Computed values

Crystal; Symmetry; Theory; Result
Gd₇Pd₃; P6₃mc; DFT-r2SCAN; "interband imaginary permittivity ε″ at 0.5 eV 70; interband imaginary permittivity ε″ at 0.75 eV 45; interband imaginary permittivity ε″ at 1 eV 34; interband imaginary permittivity ε″ at 1.25 eV 28; interband imaginary permittivity ε″ at 1.5 eV 24; interband imaginary permittivity ε″ at 2 eV 14"
CCaGa₂Ru₂; P4/mmm; DFT-r2SCAN; "interband imaginary permittivity ε″ at 3 eV 11; interband imaginary permittivity ε″ at 5 eV 8.0"
Au₄CuMg₂Y; R-3m; DFT-r2SCAN; "interband imaginary permittivity ε″ at 3 eV 10; interband imaginary permittivity ε″ at 5 eV 4.0"
In₅Sn₄Sr₂; C2/m; DFT-r2SCAN; "interband imaginary permittivity ε″ at 3 eV 13; interband imaginary permittivity ε″ at 5 eV 3.5"